{"compound": "α-cristobalite SiO₂(101) surface with 4.9 single silanol groups per nm²", "system": "loss peak (mostly the O-H stretch of weakly hydrogen-bonded OH bonded to Si; the higher in wavenumber of 2 such) in the infrared difference spectrum (after less before, reacting groups only, field normal to the surface, 20 cm-1 line width) of the step O-H* + RuCpEt(CO)2 → O-Ru(C5H5)(CO)2* + C2H6, 1.6 nm² supercell", "method": "r2SCAN+rVV10", "remark": "not checked against measurements; the product may have lower forms", "I_IR lost per cell (one line of equal height) [km/mol]": 9.7}
{"compound": "H–Si(100)(2×1) with one Si–H bond per dimer atom", "system": "loss peak (mostly the Si-H stretch of SiH bonded to three Si) in the infrared difference spectrum (after less before, reacting groups only, field normal to the surface, 20 cm-1 line width) of the step Si-H* + Ru(EtCp)(dmpd) → Si-Ru(EtCp)* + Hdmpd (dmpd = 2,4-dimethylpentadienyl), 1.2 nm² supercell", "method": "r2SCAN+rVV10", "remark": "not checked against measurements; the product may have lower forms", "I_IR lost per cell (one line of equal height) [km/mol]": 110}
{"compound": "clean Ru(0001)", "system": "loss peak (mostly the antisymmetric deformation of CH3 bonded to N) in the infrared difference spectrum (after less before, reacting groups only, field normal to the surface, 20 cm-1 line width) of the step NMe2* + H* → HNMe2 (earlier: HNMe2 dissociates at a bond to H), 1.0 nm² supercell", "method": "r2SCAN+rVV10", "remark": "not checked against measurements; the product may have lower forms", "I_IR lost per cell (one line of equal height) [km/mol]": 4.4}